First-principles data

Crystal	Symmetry	Functional	Result
ordered PuSb0.75P0.25	Pm-3m, no. 221	PET-OMat-S (machine-learned potential)	Hill-averaged shear modulus G_H 33.17 GPa; E_Hill 82.83 GPa; highest zone-center phonon frequency of the computed cell 156.4 1/cm; E_mix (ref. PuSb and PuP, both Fm-3m) 98.77 meV atom⁻¹; ν_VRH 0.248; aggregate compressional wave velocity V_P 3.164 km s⁻¹
intermetallic Ir6Zn3Al2Ga	Cmmm, no. 65	SevenNet-0 (machine-learned potential)	Hill-averaged shear modulus G_H 35.19 GPa; E_Hill 100.5 GPa; highest zone-center phonon frequency of the computed cell 314.5 1/cm; E_mix (ref. Ir2ZnAl and Ir2ZnGa, both P4/mmm) 3.322 meV atom⁻¹; ν_VRH 0.428; aggregate compressional wave velocity V_P 4.408 km s⁻¹
ordered AgCl0.5Br0.5	I-42d, no. 122	GFN1-xTB (tight binding)	Hill-averaged shear modulus G_H 5.31 GPa; E_Hill 15.24 GPa; elastic stiffness constant C11 42.71 GPa; elastic stiffness constant C12 36.30 GPa; elastic stiffness constant C13 36.86 GPa; elastic stiffness constant C33 43.30 GPa
Y4Co2InGa3	Cm	PET-OMat-S (machine-learned potential)	Hill-averaged shear modulus G_H 22.67 GPa; E_Hill 61.34 GPa; highest zone-center phonon frequency of the computed cell 200.9 1/cm; ν_VRH 0.353; aggregate compressional wave velocity V_P 4.005 km s⁻¹; isotropic aggregate V_S 1.911 km s⁻¹
intermetallic Sc5Ru4In	P4/mmm, no. 123	PET-MAD-S 1.6 (machine-learned potential)	Hill-averaged shear modulus G_H 52.52 GPa; E_Hill 135.1 GPa; elastic stiffness constant C11 226.0 GPa; elastic stiffness constant C12 47.99 GPa; elastic stiffness constant C13 66.81 GPa; elastic stiffness constant C33 145.6 GPa
rubidium potassium platinum telluride (RbKPtTe2)	Imm2, no. 44	SevenNet-l3i5+D3(BJ) (machine-learned potential)	Hill-averaged shear modulus G_H 9.42 GPa; E_Hill 25.37 GPa; ν_VRH 0.347; aggregate compressional wave velocity V_P 2.635 km s⁻¹; isotropic aggregate V_S 1.274 km s⁻¹; Debye temperature from elastic constants 133.0 K
intermetallic Sr2CaAg3	P-3m1, no. 164	PET-OMAD-S (machine-learned potential)	Hill-averaged shear modulus G_H 16.92 GPa; E_Hill 43.48 GPa; elastic stiffness constant C11 57.25 GPa; elastic stiffness constant C12 22.71 GPa; elastic stiffness constant C13 21.29 GPa; elastic stiffness constant C33 57.74 GPa
intermetallic PdAu5In2	Pbam, no. 55	PET-MAD-S 1.6 (machine-learned potential)	Hill-averaged shear modulus G_H 14.98 GPa; E_Hill 42.93 GPa; ν_VRH 0.433
intermetallic SrAu3Zn2	P6/mmm, no. 191	PET-OMAD-S (machine-learned potential)	Hill-averaged shear modulus G_H 28.81 GPa; E_Hill 78.04 GPa; elastic stiffness constant C11 111.0 GPa; elastic stiffness constant C12 66.11 GPa; elastic stiffness constant C13 77.96 GPa; elastic stiffness constant C33 156.8 GPa
Si2GeO6	C2, no. 5	PBEsol	Hill-averaged shear modulus G_H 33.09 GPa; E_Hill 75.68 GPa; E_mix (ref. SiO2 and GeO2, both P3221) 10.22 meV atom⁻¹; aggregate compressional wave velocity V_P 5.008 km s⁻¹; isotropic aggregate V_S 3.231 km s⁻¹; Debye temperature from elastic constants 448.1 K
intermetallic Zr7TaCo2Ni2	Cmm2, no. 35	MACE-MPA-0 (machine-learned potential)	Hill-averaged shear modulus G_H 34.78 GPa; E_Hill 95.91 GPa; highest zone-center phonon frequency of the computed cell 190.8 1/cm; E_mix (ref. Ta4CoNi and Zr4CoNi, both Cmme) 11.27 meV atom⁻¹; ν_VRH 0.379; aggregate compressional wave velocity V_P 4.701 km s⁻¹
intermetallic RuPdZnGa	F-43m, no. 216	PET-MAD-S 1.6 (machine-learned potential)	Hill-averaged shear modulus G_H 89.63 GPa; E_Hill 231.2 GPa; elastic stiffness constant C11 288.7 GPa; elastic stiffness constant C12 131.0 GPa; elastic stiffness constant C44 97.63 GPa; ν_VRH 0.290
Hf4RhIn	P4/mmm	PET-OMat-S (machine-learned potential)	Hill-averaged shear modulus G_H 49.72 GPa; E_Hill 130.3 GPa; elastic stiffness constant C11 176.3 GPa; elastic stiffness constant C12 75.16 GPa; elastic stiffness constant C13 96.66 GPa; elastic stiffness constant C33 140.9 GPa
Hf3ZrAl2	P-3m1	PET-OMAD-S (machine-learned potential)	Hill-averaged shear modulus G_H 57.74 GPa; E_Hill 147.0 GPa; highest zone-center phonon frequency of the computed cell 302.7 1/cm; E_mix (ref. Zr2Al and Hf2Al, both P63/mmc) 2.181 meV atom⁻¹; ν_VRH 0.273; aggregate compressional wave velocity V_P 4.377 km s⁻¹
magnesium silver indium sulfide (MgAgInS3)	Cm, no. 8	PBEsol	Hill-averaged shear modulus G_H 15.74 GPa; E_Hill 43.43 GPa; highest zone-center phonon frequency of the computed cell 362.5 1/cm; ν_VRH 0.380; aggregate compressional wave velocity V_P 4.476 km s⁻¹; isotropic aggregate V_S 1.969 km s⁻¹
hafnium zirconium cobalt arsenide (HfZrCoAs)	P2_1/m, no. 11	PET-OMat-S (machine-learned potential)	Hill-averaged shear modulus G_H 70.77 GPa; E_Hill 181.7 GPa; ν_VRH 0.284; aggregate compressional wave velocity V_P 4.952 km s⁻¹; isotropic aggregate V_S 2.721 km s⁻¹; Debye temperature from elastic constants 347.6 K